trigonal Sn4S2Se5Te (space group P3m1) / LDA (VWN) / theoretical band gap 0.00 eV
trigonal Na6OS2 (space group P-3m1) / DSH / theoretical band gap 4.25 eV